First-principles data

compound; space group; method; enthalpy of formation [eV/atom]; measured
monoclinic AlMoO3; P21/m, no. 11; r²SCAN+U; -2.6; -
CaMgS2; P3m1; r²SCAN+rVV10; -1.9; -
orthorhombic Ag2CuAsS4; Pmn21, no. 31; r²SCAN; -0.2; -
rhombohedral Ba2Mg17; R-3m, no. 166; r²SCAN; -0.1; -
monoclinic Li59AuNb12O60; P2/m, no. 10; r²SCAN; -2.4; -
orthorhombic Ga5Cr7O17; Cmcm, no. 63; r²SCAN+U; -2.2; -
hexagonal molybdenum(IV) sulfide (MoS2); P-62c, no. 190; rev-vdW-DF2; -0.9; MoS2 (P63/mmc): formation enthalpy = -276.1 kJ/mol (single crystal, 298 K)
monoclinic Lu4Mn4B13C3; Pm, no. 6; r²SCAN; -0.6; -
rhombohedral Ga2Ti5O3; R3m, no. 160; r²SCAN; -1.7; -
tetragonal HfZrGe2SbTe; P4/nmm, no. 129; r²SCAN+rVV10; -0.7; -
hexagonal PdTe3; P63mc, no. 186; r²SCAN+rVV10; -0.2; -
monoclinic ThBPO3N2; P21/c, no. 14; r²SCAN; -2.3; -